DFT results

1. ordered Mg0.5Cd0.5Te [P3m1], neutral antisite Cd on the Mg sublattice (CdMg), 36-atom cell, μi = μi(pure element): WC energy of formation 1.05 eV
2. ordered GeS0.25Se0.25Te0.5 [Pm], neutral antisite Te on the Se sublattice (TeSe), 32-atom cell, μi = μi(pure element): PET-OMat-S (machine-learned potential) (remark: doubtful: it includes the strain energy of another functional's geometry) energy of formation 0.29 eV
3. Mo2Se3Te [P3m1], neutral Se-on-Mo antisite (next to 6 Se), 24-atom cell, from the pure elements: r2SCAN+rVV10 (remark: doubtful: it includes the strain energy of another functional's geometry) energy of formation 5.25 eV
4. ThHf2O6 [P-31m], neutral vacant O site (VO), 27-atom cell, μi = μi(pure element): r²SCAN (remark: doubtful) energy of formation 7.16 eV
5. ordered Sn0.2Ge0.8S0.2Te0.8 [Cm], neutral vacant Ge site (VGe) (next to 3 Te), 30-atom cell, μi = μi(pure element): r²SCAN (remark: doubtful: it includes the strain energy of another functional's geometry) energy of formation 0.03 eV
6. Ti [Fm-3m], neutral interstitial H (H_i), 36-atom cell, μi = μi(pure element): GGA-PBEsol energy of formation -0.82 eV
7. ordered Ta0.4Nb0.6N [P-6m2], neutral interstitial B (B_i), 40-atom cell, μi = μi(pure element): GGA-PBEsol energy of formation 4.90 eV
8. Li3Co2VO6 [C2/m], neutral vacant O site (Va_O) (next to 1 Co, 3 Li and 2 V), 24-atom cell, μi = μi(pure element): GGA-PBEsol energy of formation 4.37 eV
9. ordered Ti0.5Zr0.5N [P4/mmm], neutral interstitial O (O_i), 32-atom cell, μi = μi(pure element): MACE-MPA-0 (machine-learned potential) energy of formation -0.53 eV
10. CrAu7 [Fm-3m], neutral antisite Au on the Cr sublattice (AuCr), in the chromium-rich limit, using a cell of 32 atoms: r²SCAN (remark: doubtful: it includes the strain energy of another functional's geometry) energy of formation 0.06 eV
11. Ni4AgCuSn2 [R-3m], neutral antisite Ni on the Cu sublattice (NiCu), 32-atom cell, μi = μi(pure element): GGA-PBE (remark: doubtful: it includes the strain energy of another functional's geometry) energy of formation 0.03 eV
12. ordered Hf0.5Zr0.5O2 [P-4m2], neutral vacant Zr site (VZr), 24-atom cell, μi = μi(pure element): LDA (remark: doubtful: it includes the strain energy of another functional's geometry) energy of formation 17.55 eV